Simulation summary

At the DFT (PBEsol) level, the band of the O-H stretch of weakly hydrogen-bonded OH bonded to Si (one mode per cell) at the reacting site before the step O-HfCl3* + H2 → O-HfHCl2* + HCl (earlier: HfCl4 binds at O-H and loses Cl as HCl) on alpha-cristobalite SiO₂ (101) surface carrying 4.9 × 10¹⁴ single silanols/cm² (1.6 nm² cell) shows an average bond length for the stretching mode of 0.979 Å.